Q: What does HSE06 + spin-orbit coupling give for electron carriers in WO3 (space group P4/nmm)?
A: The thermopower at 300 K for a doping level of 1e+18 cm⁻³ is -497 μV/K, the thermopower at 300 K for a doping level of 1e+19 cm⁻³ is -301 μV/K, the thermopower at 300 K for a doping level of 1e+20 cm⁻³ is -118 μV/K and the thermopower at 300 K for a doping level of 1e+21 cm⁻³ is -15 μV/K.

Task: estimate the r2SCAN + spin-orbit coupling result for electrons in Ca7NbSi2N9 (space group P21/m).
Answer: thermopower at 300 K for a doping level of 1e+18 cm⁻³ -483 μV/K, thermopower at 300 K for a doping level of 1e+19 cm⁻³ -288 μV/K, thermopower at 300 K for a doping level of 1e+20 cm⁻³ -117 μV/K and thermopower at 300 K for a doping level of 1e+21 cm⁻³ -21 μV/K